First-principles data

crystal, system, method, remark, binding energy (positive if bound) relative to 2 separate atoms of interstitial H 2.1 Å into the amorphous Al2O3 (Fermi level at the VBM of amorphous Al2O3) [eV]
V_O–2H complex near the interface of a-Al₂O₃ on a-SiO₂, 2.6 Å into the a-Al₂O₃ from interface 1, r²SCAN, one site in one model; a nearby site is lower; a lower state of another sort isn't counted; a lower structure may be missing; the passivant doesn't stay bonded at the defect; an unsure charge correction; not checked against measurements, -0.04